DFT results

Task: estimate the r2SCAN + SOC result for holes in wurtzite BeTe.
Answer: Seebeck coefficient (1e+18 cm⁻³ doping, 300 K) 373 uV/K, Seebeck coefficient (1e+19 cm⁻³ doping, 300 K) 190 uV/K and Seebeck coefficient (1e+20 cm⁻³ doping, 300 K) 84 uV/K